Simulation summary

DFT (LDA) run on Cr (Im-3m), (001) face, 8.5 Å thick layer (remark: doubtful: it includes the strain energy of another functional's geometry) finished: E_surf = 4.32 J m-2; vs experiment: Cr (bcc, Im-3m): mean surface energy = 2.2 J/m²
PET-OMat-S (machine-learned potential) run on L10 NiPt (P4/mmm), (110) face, 15.4 Å thick layer finished: E_surf = 2.13 J m-2
rev-vdW-DF2 run on AlBNP (P3m1), (11-20) surface, 7.9 Å film (remark: doubtful: it includes the strain energy of another functional's geometry) finished: E_surf = 1.52 J m-2
PET-OMat-S (machine-learned potential) run on In3GaN4 (Cm), (010) face, 8.7 Å thick layer finished: E_surf = 1.25 J m-2
DFT (LDA) run on KCaCO3F (P-6m2), (11-20) face, 12.9 Å thick layer (remark: doubtful: it includes the strain energy of another functional's geometry) finished: E_surf = 0.56 J m-2
rigid-ion Morse (force field) run on MgSnO3 (C2/m), (001) face, 12.0 Å thick layer finished: E_surf = 1.06 J m-2
PW91 run on Ta2O5 (Cmmm), (010) face, 19.7 Å thick layer (remark: doubtful: it includes the strain energy of another functional's geometry) finished: E_surf = 0.61 J m-2
r²SCAN+rVV10 run on MgZrN2 (R-3m), (11-20) face, 4.8 Å thick layer (remark: doubtful: it includes the strain energy of another functional's geometry) finished: E_surf = 3.26 J m-2
CHGNet 0.3.0 (machine-learned potential) run on TiSiGe (C2/m), (100) surface, 20.6 Å film finished: E_surf = 0.84 J m-2
MEAM (force field) run on CoCu (C2/m), (100) surface, 16.5 Å film finished: E_surf = 1.41 J m-2
DFT-PBE run on TiNiSi (F-43m), (110) surface, 5.9 Å film (remark: doubtful: it includes the strain energy of another functional's geometry) finished: E_surf = 2.37 J m-2
PET-OMAD-S (machine-learned potential) run on NiSi2 (Fm-3m), (111) surface, 12.6 Å film finished: E_surf = 1.15 J m-2
SevenNet-0 (machine-learned potential) run on TiNiGeSi (Pmn21), (100) face, 7.7 Å thick layer finished: E_surf = 1.13 J m-2
DFT (LDA) run on MgInAl2Si2 (Pmn21), (100) face, 7.9 Å thick layer finished: E_surf = 0.88 J m-2
DFT-PBE run on LaCuSb2 (P4/nmm), (100) face, 4.4 Å thick layer finished: E_surf = 0.72 J m-2
CHGNet 0.3.0+D3(BJ) (machine-learned potential) run on BiTaO4 (I41/amd), (110) face, 8.0 Å thick layer finished: E_surf = 0.77 J m-2
DFT (r2SCAN) run on YAlSi (Cmcm), (100) face, 6.0 Å thick layer (remark: doubtful: it includes the strain energy of another functional's geometry) finished: E_surf = 1.36 J m-2
DFT-PBE run on YTiSi (P4/nmm), (100) face, 6.1 Å thick layer finished: E_surf = 1.62 J m-2
PET-MAD-S 1.6 (machine-learned potential) run on Hf5NbC6 (C2/m), (010) surface, 9.8 Å film finished: E_surf = 3.69 J m-2
DFT (LDA) run on W3GeSi5 (C2), (001) face, 13.3 Å thick layer (remark: doubtful: it includes the strain energy of another functional's geometry) finished: E_surf = 2.26 J m-2
DFT-PBEsol run on SnSb (I-4m2), (100) face, 8.9 Å thick layer finished: E_surf = 0.39 J m-2
PET-MAD-S 1.6 (machine-learned potential) run on NbP (I41md), (110) face, 8.2 Å thick layer finished: E_surf = 2.22 J m-2
PET-OMAD-S (machine-learned potential) run on NbW2 (I4/mmm), (100) surface, 6.4 Å film finished: E_surf = 3.58 J m-2
MACE-MPA-0 (machine-learned potential) run on FeB-type YNi, (001) face, 8.1 Å thick layer finished: E_surf = 1.20 J m-2